Q: What does r²SCAN give for a (011)-oriented Ba6Mg7F26 surface [Immm] (outermost layer F, subsurface Mg, from the bulk band edges)?
A: The ionization energy is 8.34 eV.

Q: What does r²SCAN give for a (001)-oriented Ca3NiAg surface [P21/m] (outermost layer Ca, subsurface Ag)?
A: The isotropic part of the surface stress tensor (positive for tension) is 0.6 N/m.

Task: estimate the r²SCAN+rVV10 with HSE06 band edges result for silicon on the arsenic site in CuAsO4 [C2/m] (in equilibrium with the phases into which the crystal would decompose) (remark: further charges may be stable).
Answer: E_f(q = -1, E_F = E_VBM) 3.12 eV

Q: What does r²SCAN+rVV10 give for the (100) surface of La6P2Se3S [C2/m] (ending in La2PSe over La2PSe and, on the other side, ending in La2SeS over La2PSe)?
A: The average surface formation energy is 0.78 J m-2 and the tensile surface stress averaged over both faces and all in-plane directions is 1.1 N/m.

Q: What does r²SCAN+rVV10 with HSE06 band edges give for chlorine on the oxygen site in α-MoO3 [Pnma] (site 4c at 0.23 0.25 0.03) (remark: further charges may be stable)?
A: The (+1/0) defect level above the top of the valence band is 2.13 eV and the (+1/0) defect level below the bottom of the conduction band is 1.15 eV.

Q: What does r²SCAN with HSE06 band edges give for magnesium on the silicon site in β-Si3N4 [P63/m] (in the growth that favours it most) (remark: further charges may be stable)?
A: The formation energy (E_F = E_g/2) is 1.86 eV.

Task: estimate the r²SCAN result for a (31-2)-oriented FeGe surface [C2/m] (outermost layer FeGe2, subsurface 2 Fe).
Answer: Fe magnetic moment (topmost sites, within atomic spheres) 2.91 μ_B

Task: estimate the r²SCAN with HSE06 band edges result for tin on the niobium site in ferroelectric LiNbO3 [R3c] (remark: further charges may be stable).
Answer: ZPL of the conduction-band-to-defect transition (initial charge state 0) 3.81 eV, lattice reorganization energy λ (e⁻ capture, initial q = 0) 1.29 eV, avg. phonon energy (e⁻ capture at q = 0) 55 meV, S (Huang–Rhys, lower bound) for e⁻ capture at q = 0 23.6, classical electron capture barrier for charge state 0 1.23 eV and emission peak energy for radiative electron capture in charge state 0 2.52 eV

Q: What does HSE give for niobium on the titanium site in Pb2Ti3O8 [C2/m] (site 4h at 0 0.26 0.5) (remark: further charges may be stable)?
A: The (+1/0) defect level above the top of the valence band is 2.29 eV and the (+1/0) defect level below the bottom of the conduction band is 0.52 eV.

Q: What does r²SCAN give for a (111)-oriented ordered Hf0.5Zr1.5Ga surface [Fmm2] (outermost layer Zr, subsurface Ga, Zr and Hf)?
A: The WF is 3.57 eV.

Task: estimate the r²SCAN result for a (102)-oriented chalcopyrite AgGaSe2 surface (outermost layer Se, subsurface Ag2Ga2Se2).
Answer: specific surface energy 0.39 J m-2

Q: What does r²SCAN with HSE06 band edges give for O vacancy in PbZrO3 [Pbam] (site 4e at 0 0 0.3, in the growth that favours it most) (remark: further charges may be stable)?
A: The E_f(q = +2, E_F = E_VBM) is -2.90 eV, the E_f(q = +1, E_F = E_VBM) is -0.01 eV, the E_f(q = 0, E_F = E_VBM) is 2.64 eV, the E_f(q = -1, E_F = E_VBM) is 6.38 eV and the E_f(q = -2, E_F = E_VBM) is 9.68 eV.

Q: What does r²SCAN give for a (10-1)-oriented Mg4TiN4 surface [P-1] (outermost layer Mg, subsurface N, Mg, N, Mg and MgN)?
A: The outward displacement of the outermost Mg atoms relative to the slab centre is -0.16 Å.

Task: estimate the r²SCAN with HSE06 band edges result for barium on the potassium site in KTaP2O6(P2O7) [P212121] (remark: further charges may be stable).
Answer: no. of unpaired e⁻ (charge +1) 0.00 and no. of unpaired e⁻ (charge 0) 1

Task: estimate the r²SCAN+rVV10 result for the (111) surface of rock-salt CsH [Fm-3m] (ending in half a plane of Cs over H).
Answer: specific surface energy 0.38 J m-2

Task: estimate the r²SCAN result for a (100)-oriented CaMn2Bi2 surface [P21/m] (outermost layer Ca, subsurface 2 Bi).
Answer: Mn magnetic moment (topmost sites, within atomic spheres) 4.13 μ_B

Q: What does HSE06 on a learned potential's paths give for indium vacancy migration in ordered In0.25Ga0.75As [P-43m] (ion charge: 3, path: the easiest)?
A: The energy barrier E_mig for migration confined to the ion's own sites is 3.70 eV.

Task: estimate the r²SCAN result for a (104)-oriented Ir4Ge5 surface [P-4c2] (outermost layer 2 Ge, subsurface Ge, from the bulk band edges).
Answer: electron affinity χ 4.36 eV

Task: estimate the HSE result for phosphorus on the sulfur site next to a molybdenum vacancy in 2H-MoS2 (remark: P_S–v_Mo(0) can rearrange into a lower defect; P_S–v_Mo can rearrange into a lower defect).
Answer: net spin moment at charge 0 1 μ_B

Q: What does r²SCAN give for C on N's site next to Zr on Al's site in wurtzite AlN [P63mc] (remark: C_N–Zr_Al(+4) may not be converged)?
A: The binding energy E_b (C_N^+3 + Zr_Al^+1 ⇌ (C_N-Zr_Al)^+4, positive means attraction) is -0.47 eV.

Q: What does r²SCAN with HSE06 band edges give for scandium on the silver site in AgScS2 [P-3m1] (in the growth that favours it most) (remark: further charges may be stable)?
A: The E_f(q = +2, E_F = E_VBM) is -0.82 eV and the E_f(q = +1, E_F = E_VBM) is 0.73 eV.

Q: What does r²SCAN+rVV10 give for a neutral Sb vacancy in GaAl4Sb5 [Imm2] (site 2b at 0 0.5 0.75, Sb-rich)?
A: The formation energy E_f is 3.64 eV.

Task: estimate the r²SCAN with HSE06 band edges result for indium on the zinc site in zincblende ZnSe [F-43m] (in the growth that favours it most).
Answer: E_f(q = +1, E_F = E_VBM) -1.11 eV, E_f(q = 0, E_F = E_VBM) 1.29 eV and E_f(q = -1, E_F = E_VBM) 4.16 eV

Q: What does r²SCAN+U give for the (01-12) surface of ZnWF6 [R-3] (ending in half a plane of F over 2 F and ZnW, from the bulk band edges)?
A: The ionization energy is 7.27 eV.